Simulation summary

Task: estimate the r2SCAN+U result for Li2NiP2O7 [P21].
Answer: Néel point 7.3 K, magnetic ordering temperature in the mean-field approximation 11 K, θ_CW -10 K, magnon band width 3.0 meV, fastest spin-wave speed 1.7 km/s and minimum spin-wave velocity 0.58 km/s

Task: estimate the r2SCAN result for PrMgGa [P-62m].
Answer: shear modulus G 41.7 GPa, E-modulus 101 GPa, Poisson's ratio 0.21, crystal density 5.27 g cm⁻³, bulk modulus under hydrostatic loading 57.6 GPa and universal anisotropy index (5G_V/G_R + K_V/K_R − 6) 0.39

Q: What does r2SCAN+U give for Ra4Nb3VO12 [Im-3m, No. 229]?
A: The mean atomic volume is 14.2 Å³ per atom.

Task: estimate the r2SCAN result for Na5Ce3S8 [R-3m, No. 166].
Answer: largest local spin moment inside an integration sphere 0.39 Bohr magnetons

Task: estimate the r2SCAN result for KGe(CO3)(PO4) [P21, No. 4].
Answer: enthalpy of formation -1.99 eV per atom

Q: What does r2SCAN give for SrZn2 [P63/mmc, No. 194]?
A: The Zn–Zn nearest-neighbor distance is 2.70 Å and the shortest Sr–Zn bond length is 3.25 Å.

Task: estimate the r2SCAN+rVV10 result for HfTiS4 [P2/m].
Answer: shortest Ti–S bond length 2.44 Å and shortest Hf–S bond length 2.52 Å

Task: estimate the HSE06 result for C26H20N2O2S4 [P-1].
Answer: computed direct band gap 1.44 eV and computed SOC-corrected band gap 1.34 eV

Q: What does r2SCAN give for Ca5PtAu2 [Pbam, No. 55]?
A: The mean Bader atomic volume of calcium is 15.9 Å3, the mean Bader atomic volume of platinum is 47.6 Å3 and the mean Bader atomic volume of gold is 46.0 Å3.

Q: What does r2SCAN+rVV10 give for NiV2Se5 [Cmcm, No. 63]?
A: The mean Bader atomic volume of nickel is 11.8 Å3, the mean Bader atomic volume of vanadium is 9.5 Å3 and the mean Bader atomic volume of selenium is 26.2 Å3.

Task: estimate the r2SCAN result for ZrPt5Si [P4/mmm, No. 123].
Answer: zirconium electric field gradient (V_zz) -0.14 ×10²¹ V/m², zirconium electric field gradient (EFG) asymmetry parameter 0.00, absolute value of eQV_zz/h at the zirconium nucleus 0.575 MHz, highest-frequency Zr NQR line 0.172 MHz, silicon electric field gradient (V_zz) 0.89 ×10²¹ V/m² and silicon electric field gradient (EFG) asymmetry parameter 0.00

Q: What does r2SCAN give for La3CuO2S3 [Pnma, No. 62]?
A: The mean Bader atomic volume of lanthanum is 19.5 Å3, the mean Bader atomic volume of copper is 13.0 Å3, the mean Bader atomic volume of oxygen is 13.2 Å3 and the mean Bader atomic volume of sulfur is 25.4 Å3.

Task: estimate the r2SCAN result for Na2Sr2Tl [I4/mmm, No. 139].
Answer: N(E_F) 0.59 per eV per atom

Q: What does r2SCAN give for Pr2H4S [R-3m, No. 166]?
A: The mean atomic volume is 14.0 Å³ per atom.

Q: What does r2SCAN+U+rVV10 give for V2O2(OH)3 [Cm, No. 8]?
A: The vanadium 3d occupation number per atom is 3.0, the occupied V 3d band center relative to the valence band maximum is -2.95 eV, the oxygen 2p occupation number per atom is 5.0, the occupied O 2p band center relative to the valence band maximum is -4.61 eV, the hydrogen 1s occupation number per atom is 0.3 and the occupied H 1s band center relative to the valence band maximum is -7.92 eV.

Q: What does r2SCAN give for TiTe [Pnma, No. 62]?
A: The magnetic moment is 0.00 μB per atom.